When a sheet of CuSnO2 [P4mm] (1 layer) is calculated with r2SCAN+D3(BJ) (remark: doubtful), the work function Φ is 4.94 eV.